At the DFT-r2SCAN level, the C-Si pair (C_{O}–Si_{Al}) in sapphire (alumina) (charge -1, C1 symmetry, local vibrational mode: the highest of 2, mainly a stretch of Si-C) shows a share of the mode's kinetic energy (on the defect's C) of 0.82, a share of the mode's kinetic energy (on the defect's Si) of 0.11, a share of the mode's kinetic energy (on an Al 1.86 Å from the defect's C) of 0.02 and an angle of the motion from the c axis (for the defect's C) of 53 degrees.
According to DFT-r2SCAN, the B-Na pair (B_{Si}–Na_{i}) in low quartz (silica) (charge 0, C1 symmetry, local vibrational mode: the 2nd highest of 3, in a phonon gap) has a share of the mode's kinetic energy (on the defect's B) of 0.46, a share of the mode's kinetic energy (on a nearby Si, the higher in share of 2 such) of 0.19, a share of the mode's kinetic energy (on an O 1.43 Å from the defect's B) of 0.10, a share of the mode's kinetic energy (on a nearby Si, the lower in share of 2 such) of 0.06, a share of the mode's kinetic energy (on an O 1.45 Å from the defect's B) of 0.04 and a share of the mode's kinetic energy (on an O 1.50 Å from the defect's B) of 0.02.
At the DFT-r2SCAN level, the H-H pair (H_{i}–H_{i}) in cubic boron arsenide [F-43m] (charge 0, C3v symmetry, local vibrational mode: the 6th highest of 6, mostly of atoms other than the defect's H and H, in a phonon gap) (remark: the cell may be too small) shows a share of the mode's kinetic energy (on a B 1.18 Å from the defect's H) of 0.86, a share of the mode's kinetic energy (on the defect's H nearest to B) of 0.06 and a share of the mode's kinetic energy (on an As 1.50 Å from the defect's H) of 0.02.
According to DFT-r2SCAN, F on O's site next to interstitial H in monoclinic ZrO2 [P21/c] (charge 0, at a 3-fold site of O, C1 symmetry, local vibrational mode: the highest of 3) has a share of the mode's kinetic energy (on the defect's H) of 0.97.
According to DFT-r2SCAN, the Li-H pair (Li_{Zn}–H_{i}) in wurtzite zinc oxide [P6_3mc] (charge 0, C3v symmetry, local vibrational mode: the 5th highest of 5, 2-fold degenerate, in a phonon gap) has a share of the mode's kinetic energy (on a Zn 2.61 Å from the defect's Li, the lower in share of 2 such) of 0.06, a share of the mode's kinetic energy (on the defect's H) of 0.05 and a share of the mode's kinetic energy (on an O 0.97 Å from the defect's H) of 0.04.
At the DFT-r2SCAN level, the As-Mg pair (As_{Si}–Mg_{Si}) in 4H-silicon carbide [P6_3mc] (4H polytype, charge +1, Cs symmetry, local vibrational mode: the highest of 4, mostly of atoms other than the defect's Mg, in a phonon gap) shows a share of the mode's kinetic energy (on a C 2.07 Å from the defect's Mg) of 0.66 and a share of the mode's kinetic energy (on the defect's Mg) of 0.07.
According to DFT-r2SCAN, the Be-H pair (Be_{Ga}–H_{i}) in wurtzite gallium nitride [P6_3mc] (charge 0, C3v symmetry, local vibrational mode: the 3rd highest of 5, in a phonon gap) has a share of the mode's kinetic energy (on an N 1.01 Å from the defect's H) of 0.41, a share of the mode's kinetic energy (on the defect's Be) of 0.26, a share of the mode's kinetic energy (on an N 1.70 Å from the defect's Be, the higher in share of 2 such) of 0.03, a share of the mode's kinetic energy (on an N 1.71 Å from the defect's Be) of 0.03, a share of the mode's kinetic energy (on an N 1.70 Å from the defect's Be, the lower in share of 2 such) of 0.03 and a share of the mode's kinetic energy (on the defect's H) of 0.02.
At the DFT-r2SCAN level, the vacancy-H pair (Vac_{Se}–H_{i}) in 2H-tungsten diselenide [P6_3/mmc] (2H polytype, at the measured lattice, charge +1, C3v symmetry, local vibrational mode: the highest of 2) shows a share of the mode's kinetic energy (on the defect's H) of 1 and an angle of the motion from the c axis (for the defect's H) of 1 degrees.